First-principles data

| compound | space group | system | functional | theoretical bandgap [eV] | measured |
|---|---|---|---|---|---|
| triclinic HfNb3PdIn | No. 1 | - | HSE12s | 0.00 | - |
| WReS3Te | P3m1 | - | rVV10 | 0.00 | - |
| tetragonal Hf2WIn | No. 123 | - | HSE | 0.00 | - |
| K2CuBr | Cmcm | - | r²SCAN+D3(BJ) | 0.00 | - |
| rhombohedral SrTiO3 | No. 167 | - | LDA | 1.85 | SrTiO3 (perovskite): band gap 3.2 eV (approximate value) |
| In4GaPAs4 | Imm2 | - | r²SCAN | 0.29 | - |
| CaMg5Sb4 | P-3m1 | - | PBE0 | 1.42 | - |
| AlGeSi6 | R3 | - | optB88-vdW | 0.00 | - |
| 4H-SiC | No. 186 | -3.6% equibiaxial strain in (0001) | HSE | 2.91 | unstrained SiC (4H, P63mc): band gap 3.23 eV (indirect) |
| Ag2NaTa3O9 | P-3m1 | - | GGA-PBEsol | 2.13 | - |
| rhombohedral In2Ga3As3Bi2 | No. 160 | - | N12 | 0.00 | - |
| rhombohedral Na2IrNi | No. 160 | - | PBEsol+SOC | 0.00 | - |